With learned potential, on a structure that it relaxed and DFT didn't, we obtain for a (0001)-oriented surface of CdI2-type TiTe2 (slab: large) a machine-learning force field (MLFF) adsorption energy ΔE_ads of H at a geometry relaxed only with the MLFF of 0.84 eV.
Calculations on a (114)-oriented surface of MnPd3Ge2 (Pnma) with learned potential, on a structure that it relaxed and DFT didn't yield a machine-learning force field (MLFF) adsorption energy ΔE_ads of H at a geometry relaxed only with the MLFF of -0.36 eV.
Calculations on the (113) surface of FeNi9Ga2 (P4/mmm) (slab: large) with learned potential, on a structure that it relaxed and DFT didn't yield a machine-learning force field (MLFF) adsorption energy ΔE_ads of H at a geometry relaxed only with the MLFF of -0.77 eV, a CO adsorption energy from a machine learning potential (structure relaxed with that potential, not DFT) of -1.703 eV and a H adsorption energy minus CO adsorption energy from a machine-learned potential (geometry optimised with that potential, not DFT) of 0.94 eV.
With learned potential, on a structure that it relaxed and DFT didn't, we obtain for a (101)-oriented surface of Zr6Pb2O (P4/mnc) a machine-learning force field (MLFF) adsorption energy ΔE_ads of H at a geometry relaxed only with the MLFF of -1.24 eV.
Calculations on a (001)-oriented surface of Sr2Pd3Sb3 (Immm) with learned potential, on a structure that it relaxed and DFT didn't yield a machine-learning force field (MLFF) adsorption energy ΔE_ads of H at a geometry relaxed only with the MLFF of 0.378 eV, a CO adsorption energy from a machine learning potential (structure relaxed with that potential, not DFT) of -0.31 eV and a H adsorption energy minus CO adsorption energy from a machine-learned potential (geometry optimised with that potential, not DFT) of 0.69 eV.
With learned potential, on a structure that it relaxed and DFT didn't, we obtain for a (11-1)-oriented surface of Sr2FeTaO6 (P2_1/c) a machine-learning force field (MLFF) adsorption energy ΔE_ads of H at a geometry relaxed only with the MLFF of -0.14 eV.
Calculations on a (301)-oriented surface of MnCu8 (I4/mmm) (slab: large) with learned potential, on a structure that it relaxed and DFT didn't yield a machine-learning force field (MLFF) adsorption energy ΔE_ads of H at a geometry relaxed only with the MLFF of -0.28 eV, a machine-learning force field (MLFF) adsorption energy ΔE_ads of N at a geometry relaxed only with the MLFF of 0.98 eV and a hydrogen adsorption energy minus nitrogen adsorption energy from a machine-learning force field (MLFF), on an MLFF-optimised structure not optimised by DFT of -1.259 eV.
With learned potential, on a structure that it relaxed and DFT didn't, we obtain for the (111) surface of Zr2IrZn (P21/m) (slab: large) a machine-learning force field (MLFF) adsorption energy ΔE_ads of H at a geometry relaxed only with the MLFF of -0.74 eV.
With learned potential, on a structure that it relaxed and DFT didn't, we obtain for a (11-2)-oriented surface of Pd13Si2 (P-1) (slab: large) a machine-learning force field (MLFF) adsorption energy ΔE_ads of H at a geometry relaxed only with the MLFF of -0.65 eV, a machine-learning force field (MLFF) adsorption energy ΔE_ads of O at a geometry relaxed only with the MLFF of 0.58 eV and a hydrogen adsorption energy minus oxygen adsorption energy from a machine-learning force field (MLFF), on an MLFF-optimised structure not optimised by DFT of -1.23 eV.
Calculations on the (0001) surface of Pd4Zn (R-3m) with learned potential, on a structure that it relaxed and DFT didn't yield a machine-learning force field (MLFF) adsorption energy ΔE_ads of H at a geometry relaxed only with the MLFF of -0.62 eV.
Calculations on a (011)-oriented surface of Rh3Si4 (Pnma) (slab: large) with learned potential, on a structure that it relaxed and DFT didn't yield a machine-learning force field (MLFF) adsorption energy ΔE_ads of H at a geometry relaxed only with the MLFF of -0.57 eV, a CO adsorption energy from a machine learning potential (structure relaxed with that potential, not DFT) of -0.958 eV and a H adsorption energy minus CO adsorption energy from a machine-learned potential (geometry optimised with that potential, not DFT) of 0.39 eV.
Calculations on a (001)-oriented surface of LiPd6As (I4/mmm) with learned potential, on a structure that it relaxed and DFT didn't yield a machine-learning force field (MLFF) adsorption energy ΔE_ads of H at a geometry relaxed only with the MLFF of -0.47 eV, a CO adsorption energy from a machine learning potential (structure relaxed with that potential, not DFT) of -1.28 eV and a H adsorption energy minus CO adsorption energy from a machine-learned potential (geometry optimised with that potential, not DFT) of 0.80 eV.
With learned potential, on a structure that it relaxed and DFT didn't, we obtain for the (112) surface of LaIr2Zn2 (I4/mmm) a machine-learning force field (MLFF) adsorption energy ΔE_ads of H at a geometry relaxed only with the MLFF of -0.57 eV.
Calculations on a (112)-oriented surface of ScFe2BC (Cmcm) (slab: large) with learned potential, on a structure that it relaxed and DFT didn't yield a machine-learning force field (MLFF) adsorption energy ΔE_ads of H at a geometry relaxed only with the MLFF of -0.78 eV.
Calculations on a (110)-oriented surface of Ta6Co16Si7 G phase (slab: large) with learned potential, on a structure that it relaxed and DFT didn't yield a machine-learning force field (MLFF) adsorption energy ΔE_ads of H at a geometry relaxed only with the MLFF of -1.02 eV, an OH adsorption energy from a machine learning potential (structure relaxed with that potential, not DFT) of -1.72 eV and a H adsorption energy minus OH adsorption energy from a machine-learned potential (geometry optimised with that potential, not DFT) of 0.70 eV.
With learned potential, on a structure that it relaxed and DFT didn't, we obtain for a (110)-oriented surface of Heusler Co2TiSn (slab: large) a machine-learning force field (MLFF) adsorption energy ΔE_ads of H at a geometry relaxed only with the MLFF of -0.90 eV, a CH3 adsorption energy from a machine learning potential (structure relaxed with that potential, not DFT) of 0.08 eV and a H adsorption energy minus CH3 adsorption energy from a machine-learned potential (geometry optimised with that potential, not DFT) of -0.98 eV.